[PBEsol on r²SCAN geometries] trigonal diniobium nitride [#162], tantalum impurity atoms dissolved, rich limits set by the pure elements or spontaneous vacancies, ignoring other compounds (remark: the same calculation in r2SCAN missed its lab check): equilibrium activation energy Q for diffusion via Nb vacancies in the Nb-rich limit, measured from its lowest-energy site = 6.65 eV, Q (V_Nb mechanism, equilibrium, N-rich, from the most stable site) = 5.04 eV
[optB86b-vdW on r²SCAN geometries] hexagonal niobium nitride [#187], hafnium impurity atoms dissolved, rich limits set by the pure elements or spontaneous vacancies, ignoring other compounds (remark: the same calculation in r2SCAN missed its lab check): equilibrium activation energy Q for diffusion via Nb vacancies in the Nb-rich limit, measured from its lowest-energy site = 6.48 eV, Q (V_Nb mechanism, equilibrium, N-rich, from the most stable site) = 3.81 eV